Calculated properties

Task: estimate the LC-ωPBE-D3(BJ)/SMD//B3LYP-D4 result for the aqueous cleavage of the Ge-Si bond of GeH2(OH)-SiH3 (a cluster model of SiGe) by water (3 further explicit waters, in pure water, direct path with no adduct) (remark: this method missed its lab check; the change with temperature is unreliable; ωB97M-V's barriers for Ge and SiGe are far above those from measured etch rates).
Answer: log10 of the Eyring rate per bond in s⁻¹ (80 °C, in pure water) -14.9 and log10 of the Eyring rate per bond in s⁻¹ (160 °C, in pure water) -11.1

Task: estimate the DFT (r2SCAN) result for a Ga atom (bonded to 4 O; 3.88 Å from the defect) at an O vacancy holding one H (charge +1; as H on metal; the missing O was bonded to 2 In and 1 Ga; nearest metals Ga at 2.0 Å, In at 2.1 Å, In at 2.7 Å, Ga at 3.0 Å and Zn at 3.3 Å) in InGaZnO4 (amorphous, low density, 5.53 g/cm³) (remark: such values missed their lab check; a learned potential made the glass).
Answer: quadrupole coupling C_Q of ⁷¹Ga -6.8 MHz and field-gradient asymmetry η 0.82

Q: What does r2SCAN on r2SCAN+rVV10 geometries give for a C atom (bonded to H, 2 C and Mg; one of 6 alike) of intact adsorbed MgCp2 on bare C54-TiSi2(001) (coverage 0.64 per nm²) (remark: the thin slab distorts; the surface is metastable, as it has a lower form; partly dissociated, with a bond stretched by over 18%)?
A: The Bader charge of C (ground state) is -0.17 e and the range of the initial-state C 1s shifts over the like atoms (highest less lowest) is 0.34 eV.

Q: What does rev-vdW-DF2 give for the O*-assisted transformation of Mo(acac)3* into Mo(CH3C(O)CC(CH3)O)(acac)2* and OH* on Mo(110) (acac: acetylacetonate) (remark: this method puts whole depositions too far uphill)?
A: The reaction energy (each species adsorbed separately) is 0.80 eV.

Q: What does PBE0-D3(BJ) give for the gas-phase reaction Si(OiPr)4 + H2O → Si(OH)(OiPr)3 + iPrOH (remark: not checked against measurements)?
A: The reaction enthalpy at 298 K is 8.1 kJ/mol and the reaction entropy at 298 K and 1 bar is 51 J/(mol K).

Task: estimate the ωB97X-D3(BJ) result for gaseous Ga(NEt2)3⁺ (doublet, cation of: tris(diethylamido)gallium).
Answer: shortest Ga-N distance (center to ligand) 1.793 Å, longest Ga-N distance (center to ligand) 2.010 Å, smallest N-Ga-N angle 107 degrees and largest N-Ga-N angle 146 degrees

Q: What does r2SCAN on HSE06 geometries give for the point defect Co_In in bixbyite In2O3 (Ia-3) (charge 0, spin 2, on the In site with 6 O at a mean 2.18 Å, about S6 symmetry, nucleus: O with 1 Co at 2.06 Å and 3 In at 2.16 to 2.23 Å, 2.06 Å from the atom with the most spin, mean of 6 alike)?
A: The net spin on the atom (in its Voronoi cell) is 0.126 electrons.

Q: What does DFT (r2SCAN) give for Zn and Zr co-doped wurtzite AlN (16.7% and 16.7% of cation sites, respectively) ((0001) thin film under +2% biaxial strain, one quasirandom Al32Zn8Zr8N48 supercell) (remark: the same calculation in r2SCAN+rVV10 missed its lab check)?
A: The optical permittivity perpendicular to c is 5.24 and the optical permittivity along c is 5.43.